Simulation summary

A sheet of CdPbO2 (-2% biaxial strain in its plane) was studied in rev-vdW-DF2, where its mean electron effective mass equals 0.95 electron masses.
Within PBEsol+D3, β-NaFeO2-type magnesium silicon nitride is found to have a mean electron effective mass of 0.34 electron masses.
Pb2AsVO6 (Amm2) was studied in WC, where its mean electron effective mass equals 2.09 electron masses.
RbNaS (P4/nmm) was studied in DFT-PBEsol, where its mean electron effective mass equals 0.27 electron masses.
A sheet of PtZrTiS6 (+3% in-plane biaxial strain) was studied in DFT-r2SCAN, where its mean electron effective mass equals 1.04 electron masses.
Within rSCAN, Ba3HfSn2O9 (P4/mmm) (uniaxially strained by +1% along [110]) is found to have a mean electron effective mass of 0.28 electron masses.
Within DFT-PBE, NaAg4Br5 (C2/m) is found to have a mean electron effective mass of 0.22 electron masses.
Mg3HgSTe3 (Pmm2) (uniaxially strained by +0.5% along [100]) was studied in DFT-PBE, where its mean electron effective mass equals 0.16 electron masses.
Within vdW-DF-cx, ZrSe2 (P42/nmc) (remark: doubtful: the result may have an error that comes from the set-up or the analysis) is found to have a mean electron effective mass of 0.21 electron masses.
SnGe3Se2Te2 (Pm) was studied in DFT (LDA) (remark: doubtful: the gap is so narrow that the bands may be inverted), where its mean electron effective mass equals 0.20 electron masses.
NaNbN2 (R-3m) (+1% biaxial strain in the (0001) plane) was studied in DFT-r2SCAN, where its mean electron effective mass equals 0.66 electron masses.
LiScAs2O7 (C2) (uniaxially strained by -1.2% along [100]) was studied in DFT-PBEsol, where its mean electron effective mass equals 0.58 electron masses.
Within mBJ, 15R-zinc sulfide is found to have a mean electron effective mass of 0.27 electron masses. In experiments on ZnS (hexagonal (C6v)), the electron mass is 0.28 m_e (single crystal).
WSSe (Cm) (+0.8% biaxial strain in the (100) plane) was studied in PBE+D3(BJ) (remark: doubtful), where its mean electron effective mass equals 0.49 electron masses.
Within DFT-PBEsol, ScGe2TaO6 (Pmm2) is found to have a mean electron effective mass of 0.54 electron masses.
Ga3P2As (Imm2) (uniaxially strained by -1.2% along [001]) was studied in DFT-r2SCAN, where its mean electron effective mass equals 0.31 electron masses.
Within PBE+D3(BJ), rock-salt RbBr (Fm-3m) (-3% uniaxial strain along [001]) is found to have a mean electron effective mass of 0.37 electron masses.
Cd4HgS5 (I-4m2) was studied in DFT-PBE, where its mean electron effective mass equals 0.09 electron masses.
alpha-gallium fluoride was studied in AM05, where its mean electron effective mass equals 0.50 electron masses.
Si2GeO6 (C2) (+1.5% biaxial strain in the (001) plane) was studied in DFT-PBEsol, where its mean electron effective mass equals 0.53 electron masses.
CaBi2SnO6 (R-3) was studied in PBE+D3(BJ), where its mean electron effective mass equals 0.54 electron masses.
Within DFT-PBE, KSrHfBiO6 (F-43m) (under biaxial strain of -0.75% in the (111) plane) (remark: doubtful) is found to have a mean electron effective mass of 0.36 electron masses.
Within DFT (LDA), Zn3SeTe2 (I-4m2) is found to have a mean electron effective mass of 0.07 electron masses.
Ge3Si5 (Amm2) (under biaxial strain of +1% in the (100) plane) was studied in DFT-r2SCAN, where its mean electron effective mass equals 0.37 electron masses.
Within DFT-PBEsol, GaAl4P4As (R3m) (at 4 GPa) is found to have a mean electron effective mass of 0.31 electron masses.
beta-Zn2V2O7 (C2/m) (at 3 GPa) was studied in DFT (LDA), where its mean electron effective mass equals 1.26 electron masses.
Within DFT-PBEsol, CdHgZn2S4 (Cm) is found to have a mean electron effective mass of 0.10 electron masses.
gamma-germanium nitride (Fd-3m) (uniaxially strained by +1% along [110]) was studied in DFT-PBE, where its mean electron effective mass equals 0.18 electron masses.
cinnabar (mercury sulfide) ((0001) biaxial strain, ε∥ = -3%, ε⊥ = 0) was studied in DFT (LDA), where its mean electron effective mass equals 0.67 electron masses. Experimentally, unstrained HgS (sphalerite, F-43m) has an electron mass of 0.045 m_e.
Within DFT-r2SCAN, LaSc2S4Br (P4/mmm) is found to have a mean electron effective mass of 0.74 electron masses.
Within revPBE, LaTi2TaO8 (I-4m2) is found to have a mean electron effective mass of 1.10 electron masses.
silver phosphate (C2/c) ((010) biaxial strain, ε∥ = +2%, ε⊥ = 0) was studied in DFT (LDA), where its mean electron effective mass equals 0.57 electron masses.